{"formula": "Mn4La2Sr2O11", "sg": "I4/mmm", "xc": "HSE", "calculated band gap [eV]": 1.02}
{"formula": "Sn2Sb2Te5", "sg": "P-3m1", "xc": "HSE", "calculated band gap [eV]": 0.44}